Within r²SCAN+rVV10, aniline adsorbed on fluorinated wurtzite ZnO(10-10), with 11.9 F per nm² (coverage 0.75 per nm², intact) (remark: the surface is metastable, as it has a lower form; a bond of the surface opens) is found to have an E_def(surface) of 0.89 eV, a deformation energy of the adsorbate of 0.10 eV, an interaction energy of adsorbate and substrate frozen in their adsorbed geometries of -2.32 eV and a non-local van der Waals contribution to the adsorption energy of -0.29 eV.